r2SCAN meta-GGA run on WN in Cm finished: elastic tensor component C46 = 40.7 GPa
r2SCAN meta-GGA run on CaIn2S4 (calcium indium sulfide) in Cccm finished: elastic tensor component C11 = 133 GPa, elastic tensor component C12 = 17.4 GPa, elastic tensor component C13 = 20.8 GPa, elastic tensor component C22 = 58.1 GPa, elastic tensor component C23 = 21.8 GPa, elastic tensor component C33 = 69.1 GPa